Calculated properties

Crystal, Symmetry, Case, Method, Remark, Formation energy [eV]
La2Fe2GeSi, P4mm, "neutral Fe interstitial, 24-atom cell, from the pure elements", SCAN, doubtful: it includes the strain energy of another functional's geometry, 2.12
trigonal ZrTi3C2S2, "P3m1, no. 156", "neutral V_S center (next to 6 Ti), 32-atom simulation cell, with respect to the elemental phases", HSE06, doubtful: it includes the strain energy of another functional's geometry, 3.90
Sb6SSe3Te5, P1, "neutral Se vacancy (site 2 of 3), 30-atom cell, from the pure elements", rVV10, -, 1.30
hexagonal CaPd4Al6, "P-6m2, no. 187", "neutral Al_i center, 33-atom simulation cell, with respect to the elemental phases", TM, doubtful: it includes the strain energy of another functional's geometry, 1.22
trigonal TaNbCN, "P3m1, no. 156", "neutral V_Ta center (next to 3 C and 3 N), 48-atom simulation cell, with respect to the elemental phases", HSE06, doubtful: it includes the strain energy of another functional's geometry, 3.89
Ru2Co2PtAl5, P4mm, "neutral Al vacancy (site 2 of 5), 40-atom cell, from the pure elements", PET-OMat-S (machine-learned potential), -, 3.77
cubic lithium chloride (LiCl), "F-43m, no. 216", "neutral V_Cl center, in the chlorine-rich limit, using a cell of 54 atoms", PBEsol, -, 4.66
trigonal Hf6VSb2, "P31m, no. 157", "neutral C_i center, 27-atom simulation cell, with respect to the elemental phases", PBEsol, -, -0.81
monoclinic Bi2Sb2Se3Te3, "C2/m, no. 12", "neutral Te_Bi center, 30-atom simulation cell, with respect to the elemental phases", HSE06+D3(BJ), doubtful: it includes the strain energy of another functional's geometry, 1.80
rhombohedral Ta2V3Co, "R-3m, no. 166", "neutral N_i center, 24-atom simulation cell, with respect to the elemental phases", LAK, doubtful: it includes the strain energy of another functional's geometry, -0.32
Y8SbAs3Te4, R-3m, "neutral Te vacancy (site 1 of 2), 32-atom cell, from the pure elements", MACE-MPA-0 (machine-learned potential), -, 3.60
cubic CeFe4As12, "Im-3, no. 204", "neutral V_Fe center, 34-atom simulation cell, with respect to the elemental phases", PBEsol, -, 3.40